Calculated properties

[r2SCAN ΔSCF on r2SCAN+rVV10 geometries] Ta(110) (clean surface), C atom (in C6H18N3Si; bonded to 3 H and N; 5.1 Å above the adsorbate-free surface's top heavy atom; one of 5 alike) of reacted SiH(NMe2)3 (split into C6H18N3Si (on Ta) and H (on Ta)), adsorbed at an areal density of 0.81/nm² (remark: not checked against measurements; other products may be lower): initial-state part of the C 1s shift (relative to C bonded to 3 H and N in gaseous SiH(NMe2)3, after adding the adsorbate-free surface's work function) = 1.64 eV
[r2SCAN ΔSCF on r2SCAN+rVV10 geometries] clean silicon (111) surface with its 2×2 adatom–rest-atom reconstruction, C atom (bonded to H, C and N; one of 2 alike) of intact adsorbed pyridine, adsorbed at an areal density of 0.65/nm² (remark: not checked against measurements; the real surface's full reconstruction is left out): initial-state part of the C 1s shift (relative to C bonded to H, N and C in gaseous pyridine) = 0.54 eV
[r2SCAN ΔSCF on r2SCAN+rVV10 geometries] uncovered (100) face of Si0.5Ge0.5, reconstructed into asymmetric dimers with primitive (2×2) periodicity, C atom (bonded to H, 2 C and O) of intact adsorbed iPrOH, adsorbed at an areal density of 0.82/nm² (remark: not checked against measurements; one random arrangement of the alloy): initial-state part of the C 1s shift (relative to C bonded to H, O and 2 C in gaseous iPrOH) = 1.99 eV
[r2SCAN ΔSCF on r2SCAN+rVV10 geometries] Mo(110) (clean surface), C atom (in C4H11NSi; bonded to 3 H and C) of reacted SiH3(NEt2) (split into C4H11NSi (on Mo) and 2 × H (on Mo)), adsorbed at an areal density of 0.89/nm² (remark: not checked against measurements; other products may be lower): initial-state part of the C 1s shift (relative to C bonded to 3 H and C in gaseous SiH3(NEt2), after adding the adsorbate-free surface's work function) = 1.26 eV
[r2SCAN ΔSCF on r2SCAN+rVV10 geometries] HfO2(-111) (monoclinic, clean surface), C atom (bonded to H and 3 F) of intact adsorbed CHF3, adsorbed at an areal density of 0.76/nm² (remark: not checked against measurements): initial-state C 1s core-level shift vs. C bonded to H and 3 F in gas-phase CHF3 = 0.52 eV
[r2SCAN ΔSCF on r2SCAN+rVV10 geometries] clean (010) face of orthorhombic NiSi (Pnma, shortest axis b), C atom (bonded to 3 H and Si; one of 3 alike) of intact adsorbed SiMe3(OH), adsorbed at an areal density of 0.89/nm² (remark: not checked against measurements; the thin slab distorts; the surface is metastable, as it has a lower form): initial-state part of the C 1s shift (relative to C bonded to 3 H and Si in gaseous SiMe3(OH), after adding the adsorbate-free surface's work function) = 1.44 eV
[r2SCAN ΔSCF on r2SCAN+rVV10 geometries] anatase TiO2(001) hydroxylated to 4.7 terminal OH groups/nm², C atom (in C2H3O2; bonded to 2 O and C) of the adsorbed product of the step OH* + AcOH → OAc* + H2O, adsorbed at an areal density of 0.78/nm² (remark: not checked against measurements; the real surface's full reconstruction is left out; the product may have lower forms): initial-state contribution to the C 1s core-level shift relative to C bonded to 2 O and C in gas-phase AcOH = 1.00 eV
[r2SCAN ΔSCF on r2SCAN+rVV10 geometries] (0001)-oriented α-Al2O3 with its surface hydroxylated to 15.3 bridging OH per nm², C atom (in C10H14IrO4; bonded to O and 2 C; C-O 1.28 Å, C-C 1.40 to 1.50 Å; one of 2 alike) of the adsorbed product of the step O-H* + Ir(acac)3 → O-Ir(acac)2* + Hacac, adsorbed at an areal density of 0.73/nm² (remark: not checked against measurements; the product may have lower forms): initial-state part of the C 1s shift (relative to C bonded to O and 2 C in gaseous Ir(acac)3) = -0.14 eV
[r2SCAN ΔSCF on r2SCAN+rVV10 geometries] TiN(100) (clean surface), C atom (in CH3; bonded to 3 H, and to Ti of the surface) of the adsorbed product of the step AlMe2(OiPr) → AlMe(OiPr)* + Me*, adsorbed at an areal density of 0.86/nm² (remark: not checked against measurements; the program warned about the relaxation's electronic state; the product may have lower forms): initial-state part of the C 1s shift (relative to C bonded to 3 H and Al in gaseous AlMe2(OiPr), after adding the adsorbate-free surface's work function) = -1.12 eV
[r2SCAN ΔSCF on r2SCAN+rVV10 geometries] MgO(100) (clean surface), C atom (in C4F5; bonded to 2 F and C) of reacted hexafluorobutadiene (split into C4F5 (on Mg and O) and F (on Mg)), adsorbed at an areal density of 0.71/nm² (remark: not checked against measurements; other products may be lower): initial-state contribution to the C 1s core-level shift relative to C bonded to 2 F and C in gas-phase C4F6 = -0.79 eV
[r2SCAN ΔSCF on r2SCAN+rVV10 geometries] GaAs(110) (clean surface), C atom (bonded to O and 2 C; one of 2 alike) of intact adsorbed acetylacetone (enol), adsorbed at an areal density of 0.74/nm² (remark: not checked against measurements): initial-state part of the C 1s shift (relative to C bonded to O and 2 C in gaseous Hacac, C-O 1.25 Å, C-C 1.43 to 1.50 Å) = 1.67 eV
[r2SCAN ΔSCF on r2SCAN+rVV10 geometries] bare cubic TaN(100), distorted, C atom (bonded to 3 H and N; one of 4 alike) of intact adsorbed Zr(NEtMe)4, coverage 0.65 per nm² (remark: not checked against measurements; the thin slab distorts; the surface is metastable, as it has a lower form; the slab is probably too thin, so it may be 0.4 eV off): initial-state part of the C 1s shift (relative to C bonded to 3 H and N in gaseous Zr(NEtMe)4, a mean over 4 such atoms, after adding the adsorbate-free surface's work function) = 0.89 eV
[r2SCAN ΔSCF on r2SCAN+rVV10 geometries] (101)-oriented α-cristobalite SiO2 with a single-silanol surface concentration of 4.9 × 10¹⁴ cm⁻², C atom (in C2H5OSb; bonded to 2 H, O and C) of the adsorbed product of the step O-Sb(OEt)2* + H → O-Sb(OEt)* + EtOH (earlier: Sb(OEt)3 binds at O-H and loses OEt as EtOH), adsorbed at an areal density of 0.61/nm² (remark: not checked against measurements; the product may have lower forms): initial-state part of the C 1s shift (relative to C bonded to 2 H, O and C in gaseous Sb(OEt)3) = 0.22 eV
[r2SCAN ΔSCF] β-Ga2O3 (C2/m), C on O's site next to interstitial Li, charge -1, on the O site with 4 Ga at 1.87 to 2.07 Å, atom: C with 4 Ga at 1.89 to 1.98 Å and 1 Li at 2.21 Å, part of the defect (remark: such values missed their lab check): C 1s BE shift due to initial-state effects, relative to the C_i defect at q = +4 = -10.11 eV
[r2SCAN ΔSCF on r2SCAN+rVV10 geometries] pristine (0001) facet of hexagonal-phase La2O3, C atom (bonded to 3 H and N; one of 8 alike) of intact adsorbed Hf(NMe2)4, adsorbed at an areal density of 0.83/nm² (remark: not checked against measurements): initial-state part of the C 1s shift relative to C bonded to 3 H and N in gaseous Hf(NMe2)4, a mean over 8 such atoms = 0.23 eV
[r2SCAN ΔSCF on r2SCAN+rVV10 geometries] Ru(0001) (clean surface), C atom (in C13H17HfO; bonded to H, 2 C and Hf; one of 6 alike) of reacted Hf(MeCp)2Me(OMe) (split into C13H17HfO (on Ru) and CH3 (on Ru)), adsorbed at an areal density of 0.63/nm² (remark: not checked against measurements; other products may be lower): initial-state part of the C 1s shift (relative to C bonded to H, 2 C and Hf in gaseous Hf(MeCp)2Me(OMe), a weighted mean over 8 such atoms, after adding the adsorbate-free surface's work function) = 1.82 eV